Simulation summary

amorphous InGaZnO4 of low density (5.24 g/cm³), In atom (bonded to 5 O; 3.60 Å from the defect) at an O vacancy holding one H (charge +1; as H on metal; the missing O was bonded to 2 In, 1 Ga and 1 Zn; nearest metals Ga at 1.8 Å, Zn at 2.0 Å, In at 2.5 Å, In at 3.1 Å and In at 3.7 Å) / r2SCAN (remark: not checked against measurements; a learned potential made the glass; without the cell's charged background, about 0.2 eV higher per unit of positive charge; with the core hole its sign may differ) / In 1s BE shift (initial state only) vs. mean In BE of the defect-free film: -0.53 eV / initial-state In 1s core-level binding energy shift relative to the same atom in the defect-free structure: 0.07 eV